Calculated properties

Within r2SCAN, AlCa2SbO6 in P2_1/c is found to have an rms vibrational amplitude of calcium along a single axis at T = 0 K of 0.047 angstrom, an rms vibrational amplitude of aluminum along a single axis at T = 0 K of 0.043 angstrom, an rms vibrational amplitude of antimony along a single axis at T = 0 K of 0.027 angstrom and an rms vibrational amplitude of oxygen along a single axis at T = 0 K of 0.054 angstrom.
BaFe(SeO4)2 in P-1 was studied in r²SCAN+U, where its rms vibrational amplitude of barium along a single axis at T = 0 K equals 0.042 angstrom, its rms vibrational amplitude of iron along a single axis at T = 0 K equals 0.044 angstrom, its rms vibrational amplitude of selenium along a single axis at T = 0 K equals 0.038 angstrom and its rms vibrational amplitude of oxygen along a single axis at T = 0 K equals 0.064 angstrom.
Within r²SCAN+rVV10, paraguanajuatite (bismuth triselenide) is found to have an rms vibrational amplitude of bismuth along a single axis at T = 0 K of 0.037 angstrom and an rms vibrational amplitude of selenium along a single axis at T = 0 K of 0.045 angstrom.
Within r2SCAN, tetragonal dimagnesium cobalt pentahydride is found to have an rms vibrational amplitude of magnesium along a single axis at T = 0 K of 0.058 angstrom, an rms vibrational amplitude of cobalt along a single axis at T = 0 K of 0.040 angstrom and an rms vibrational amplitude of hydrogen along a single axis at T = 0 K of 0.143 angstrom.
Within r2SCAN, BaSeO4 in P21/c is found to have an rms vibrational amplitude of barium along a single axis at T = 0 K of 0.039 angstrom, an rms vibrational amplitude of selenium along a single axis at T = 0 K of 0.039 angstrom and an rms vibrational amplitude of oxygen along a single axis at T = 0 K of 0.069 angstrom.
marcasite-type iron diphosphide in Pnnm was studied in r2SCAN, where its rms vibrational amplitude of iron along a single axis at T = 0 K equals 0.033 angstrom and its rms vibrational amplitude of phosphorus along a single axis at T = 0 K equals 0.041 angstrom.
Within r2SCAN, Ba2CuO2F in R-3m is found to have an rms vibrational amplitude of barium along a single axis at T = 0 K of 0.042 angstrom, an rms vibrational amplitude of copper along a single axis at T = 0 K of 0.052 angstrom, an rms vibrational amplitude of oxygen along a single axis at T = 0 K of 0.065 angstrom and an rms vibrational amplitude of fluorine along a single axis at T = 0 K of 0.081 angstrom.
Within r2SCAN, BiSrBa2O6 in P2_1/c is found to have an rms vibrational amplitude of barium along a single axis at T = 0 K of 0.041 angstrom, an rms vibrational amplitude of strontium along a single axis at T = 0 K of 0.039 angstrom, an rms vibrational amplitude of bismuth along a single axis at T = 0 K of 0.030 angstrom and an rms vibrational amplitude of oxygen along a single axis at T = 0 K of 0.069 angstrom.
Within r2SCAN, stannite CCdTS is found to have an rms vibrational amplitude of copper along a single axis at T = 0 K of 0.055 angstrom, an rms vibrational amplitude of cadmium along a single axis at T = 0 K of 0.045 angstrom, an rms vibrational amplitude of tin along a single axis at T = 0 K of 0.038 angstrom and an rms vibrational amplitude of sulfur along a single axis at T = 0 K of 0.051 angstrom.
Within r2SCAN, Cu3BiS4 in Pmn2_1 is found to have an rms vibrational amplitude of bismuth along a single axis at T = 0 K of 0.041 angstrom, an rms vibrational amplitude of copper along a single axis at T = 0 K of 0.052 angstrom and an rms vibrational amplitude of sulfur along a single axis at T = 0 K of 0.057 angstrom.
Within r2SCAN, Al2Ru in I4/mmm is found to have an rms vibrational amplitude of ruthenium along a single axis at T = 0 K of 0.031 angstrom and an rms vibrational amplitude of aluminum along a single axis at T = 0 K of 0.047 angstrom.
GaTlI4 in P2_1/c was studied in r²SCAN+rVV10, where its rms vibrational amplitude of thallium along a single axis at T = 0 K equals 0.054 angstrom, its rms vibrational amplitude of gallium along a single axis at T = 0 K equals 0.050 angstrom and its rms vibrational amplitude of iodine along a single axis at T = 0 K equals 0.053 angstrom.
Within r²SCAN+rVV10, PtTl2Br2Cl4 in I4/mmm is found to have an rms vibrational amplitude of thallium along a single axis at T = 0 K of 0.051 angstrom, an rms vibrational amplitude of platinum along a single axis at T = 0 K of 0.033 angstrom, an rms vibrational amplitude of bromine along a single axis at T = 0 K of 0.052 angstrom and an rms vibrational amplitude of chlorine along a single axis at T = 0 K of 0.064 angstrom.
Within r²SCAN+rVV10, SrHgGeSe4 in Ama2 is found to have an rms vibrational amplitude of strontium along a single axis at T = 0 K of 0.049 angstrom, an rms vibrational amplitude of mercury along a single axis at T = 0 K of 0.051 angstrom, an rms vibrational amplitude of germanium along a single axis at T = 0 K of 0.042 angstrom and an rms vibrational amplitude of selenium along a single axis at T = 0 K of 0.046 angstrom.
beta-molybdenum diboride in R-3m was studied in r2SCAN, where its rms vibrational amplitude of molybdenum along a single axis at T = 0 K equals 0.029 angstrom and its rms vibrational amplitude of boron along a single axis at T = 0 K equals 0.052 angstrom.
Within r²SCAN+U, CrGaSbO6 in P4_2nm is found to have an rms vibrational amplitude of gallium along a single axis at T = 0 K of 0.036 angstrom, an rms vibrational amplitude of chromium along a single axis at T = 0 K of 0.035 angstrom, an rms vibrational amplitude of antimony along a single axis at T = 0 K of 0.028 angstrom and an rms vibrational amplitude of oxygen along a single axis at T = 0 K of 0.052 angstrom.
low-temperature Ir2LaSi2 was studied in r2SCAN, where its rms vibrational amplitude of lanthanum along a single axis at T = 0 K equals 0.033 angstrom, its rms vibrational amplitude of iridium along a single axis at T = 0 K equals 0.027 angstrom and its rms vibrational amplitude of silicon along a single axis at T = 0 K equals 0.045 angstrom.
Zn(H2PO4)2·2H2O in P2_1/c was studied in r²SCAN+rVV10, where its rms vibrational amplitude of zinc along a single axis at T = 0 K equals 0.046 angstrom, its rms vibrational amplitude of hydrogen along a single axis at T = 0 K equals 0.130 angstrom, its rms vibrational amplitude of phosphorus along a single axis at T = 0 K equals 0.045 angstrom and its rms vibrational amplitude of oxygen along a single axis at T = 0 K equals 0.066 angstrom.
Within r2SCAN, PdLi2F6 in P4_2/mnm is found to have an rms vibrational amplitude of lithium along a single axis at T = 0 K of 0.089 angstrom, an rms vibrational amplitude of palladium along a single axis at T = 0 K of 0.034 angstrom and an rms vibrational amplitude of fluorine along a single axis at T = 0 K of 0.063 angstrom.
GaLiCs2F6 in P-3m1 was studied in r2SCAN, where its rms vibrational amplitude of cesium along a single axis at T = 0 K equals 0.049 angstrom, its rms vibrational amplitude of lithium along a single axis at T = 0 K equals 0.093 angstrom, its rms vibrational amplitude of gallium along a single axis at T = 0 K equals 0.043 angstrom and its rms vibrational amplitude of fluorine along a single axis at T = 0 K equals 0.068 angstrom.
tin tetrafluoride (SnF4) in I4_1/a was studied in r2SCAN, where its rms vibrational amplitude of tin along a single axis at T = 0 K equals 0.034 angstrom and its rms vibrational amplitude of fluorine along a single axis at T = 0 K equals 0.058 angstrom.
Mg23Sr6 in Fm-3m was studied in r2SCAN, where its rms vibrational amplitude of strontium along a single axis at T = 0 K equals 0.050 angstrom and its rms vibrational amplitude of magnesium along a single axis at T = 0 K equals 0.067 angstrom.
NiMgCaH4 in P2_13 was studied in r2SCAN, where its rms vibrational amplitude of calcium along a single axis at T = 0 K equals 0.059 angstrom, its rms vibrational amplitude of magnesium along a single axis at T = 0 K equals 0.058 angstrom, its rms vibrational amplitude of nickel along a single axis at T = 0 K equals 0.044 angstrom and its rms vibrational amplitude of hydrogen along a single axis at T = 0 K equals 0.147 angstrom.
BaTe2F10 in C2/c was studied in r²SCAN+rVV10, where its rms vibrational amplitude of barium along a single axis at T = 0 K equals 0.040 angstrom, its rms vibrational amplitude of tellurium along a single axis at T = 0 K equals 0.038 angstrom and its rms vibrational amplitude of fluorine along a single axis at T = 0 K equals 0.070 angstrom.
Within r2SCAN, Zr7Ba2O16 in R-3 is found to have an rms vibrational amplitude of barium along a single axis at T = 0 K of 0.033 angstrom, an rms vibrational amplitude of zirconium along a single axis at T = 0 K of 0.032 angstrom and an rms vibrational amplitude of oxygen along a single axis at T = 0 K of 0.055 angstrom.
ErSeO3F in P2_1/c was studied in r2SCAN, where its rms vibrational amplitude of erbium along a single axis at T = 0 K equals 0.031 angstrom, its rms vibrational amplitude of selenium along a single axis at T = 0 K equals 0.036 angstrom, its rms vibrational amplitude of oxygen along a single axis at T = 0 K equals 0.060 angstrom and its rms vibrational amplitude of fluorine along a single axis at T = 0 K equals 0.061 angstrom.
CrAlCu2O4 in P-3m1 was studied in r²SCAN+U, where its rms vibrational amplitude of copper along a single axis at T = 0 K equals 0.046 angstrom, its rms vibrational amplitude of aluminum along a single axis at T = 0 K equals 0.043 angstrom, its rms vibrational amplitude of chromium along a single axis at T = 0 K equals 0.035 angstrom and its rms vibrational amplitude of oxygen along a single axis at T = 0 K equals 0.049 angstrom.
Er3SmS6 in P2_1/m was studied in r2SCAN, where its rms vibrational amplitude of samarium along a single axis at T = 0 K equals 0.035 angstrom, its rms vibrational amplitude of erbium along a single axis at T = 0 K equals 0.034 angstrom and its rms vibrational amplitude of sulfur along a single axis at T = 0 K equals 0.050 angstrom.
Within r2SCAN, GaCo4CuS8 in F-43m is found to have an rms vibrational amplitude of copper along a single axis at T = 0 K of 0.046 angstrom, an rms vibrational amplitude of cobalt along a single axis at T = 0 K of 0.036 angstrom, an rms vibrational amplitude of gallium along a single axis at T = 0 K of 0.039 angstrom and an rms vibrational amplitude of sulfur along a single axis at T = 0 K of 0.044 angstrom.
Within r2SCAN, HfZrC2 in P4/mmm is found to have an rms vibrational amplitude of hafnium along a single axis at T = 0 K of 0.026 angstrom, an rms vibrational amplitude of zirconium along a single axis at T = 0 K of 0.030 angstrom and an rms vibrational amplitude of carbon along a single axis at T = 0 K of 0.052 angstrom.
Cu2Mg2Sr3As4 in P-3m1 was studied in r2SCAN, where its rms vibrational amplitude of strontium along a single axis at T = 0 K equals 0.043 angstrom, its rms vibrational amplitude of magnesium along a single axis at T = 0 K equals 0.056 angstrom, its rms vibrational amplitude of copper along a single axis at T = 0 K equals 0.048 angstrom and its rms vibrational amplitude of arsenic along a single axis at T = 0 K equals 0.042 angstrom.
Within r²SCAN+U, NiMgO2 in R-3m is found to have an rms vibrational amplitude of magnesium along a single axis at T = 0 K of 0.047 angstrom, an rms vibrational amplitude of nickel along a single axis at T = 0 K of 0.037 angstrom and an rms vibrational amplitude of oxygen along a single axis at T = 0 K of 0.051 angstrom.